DFT results

HSE06 run on alpha-silicon nitride (P31c), substitutional Nb impurity at the Si site (Nb_Si), at the 6c position, 4 × N at ⟨d⟩ = 1.74 Å finished: d_NN(Nb–N) at q = +1 = 1.90 Å, Δr(Nb) from the lattice site, q = +1 = 0.10 Å, d_NN(Nb–N) at q = 0 = 1.94 Å, Δr(Nb) from the lattice site, q = 0 = 0.16 Å, d_NN(Nb–N) at q = -1 = 1.99 Å, Δr(Nb) from the lattice site, q = -1 = 0.28 Å
HSE06 run on 2H-aluminum nitride, substitutional Nb impurity at the Al site (Nb_Al) finished: d_NN(Nb–N) at q = +2 = 1.92 Å, Δr(Nb) from the lattice site, q = +2 = 0.05 Å, d_NN(Nb–N) at q = +1 = 1.95 Å, Δr(Nb) from the lattice site, q = +1 = 0.16 Å, d_NN(Nb–N) at q = 0 = 2.05 Å, Δr(Nb) from the lattice site, q = 0 = 0.27 Å